Calculated properties

- interstitial O near the a-HfO<sub>2</sub>/a-In<sub>3</sub>GaZn<sub>2</sub>O<sub>8</sub> interface, 5.1 Å into the amorphous HfO2 from interface 1, bonded to 3 Hf + 1 O at charge +2, bonded to 3 Hf at charge -2: HSE06 (remark: one site in one model; one charge is only metastable; the glass itself may hold the carrier; the defect moves or rebonds away from this site; this method missed its lab check) (+2/0) charge transition level above the a-In<sub>3</sub>GaZn<sub>2</sub>O<sub>8</sub> VBM -0.28 eV, E<sub>CBM</sub>(a-In<sub>3</sub>GaZn<sub>2</sub>O<sub>8</sub>) − ε(+2/0) 2.54 eV, (+2/0) charge transition level above the a-HfO<sub>2</sub> VBM 0.16 eV, E<sub>CBM</sub>(a-HfO<sub>2</sub>) − ε(+2/0) 5.39 eV
- N_O near the a-Al<sub>2</sub>O<sub>3</sub>/a-In<sub>3</sub>GaZn<sub>2</sub>O<sub>8</sub> interface, 2.4 Å into the amorphous In3GaZn2O8 from interface 1, at a site bonded to 2 Ga + 1 Zn: HISS (remark: one site in one model; the glass itself may hold the carrier; the same calculation in HSE06 missed its lab check) (0/-1) charge transition level above the a-In<sub>3</sub>GaZn<sub>2</sub>O<sub>8</sub> VBM 2.93 eV